According to GGA-PBEsol, Ti3Zr3SiAs2 (P-62m) has a lowest Γ-point phonon frequency excluding acoustic modes (imaginary reported as negative) of 144.9 cm-1.

At the HSE06 hybrid DFT level, NbTi(1 1 0) surface (P4/mmm) (12.1 Å film) shows a density of states N(E) averaged over approximately E_F ± 0.2 eV of 1.083 states/eV per atom.

At the GGA-PBEsol level, ordered ZnSe0.4Te0.6 (Imm2) shows a lowest Γ-point phonon frequency excluding acoustic modes (imaginary reported as negative) of 44.14 cm-1.

According to r2SCAN meta-GGA, H_i⁰ in Pd2LaMg10 (P-1) (26-atom cell, from the pure elements) has a formation energy E_f of -0.26 eV.

According to SevenNet-0 (machine-learned potential), Ni7Pt5(0 0 1) surface (C2/m) (16.4 Å film) has a surface energy of 2.16 J/m2.

At the PBEsol+SOC level, Zn3Ni2V (P4/mmm) shows a calculated bandgap of 0.00 eV.

According to r2SCAN meta-GGA, ordered In0.6Al0.4P0.8As0.2 (C2) has a formation energy per atom of -0.51 eV/atom.

At the r2SCAN meta-GGA level, Mg_Zn⁰ in AlZnMg6 (P3m1) (72-atom cell, from the pure elements) shows a formation energy E_f of 0.28 eV.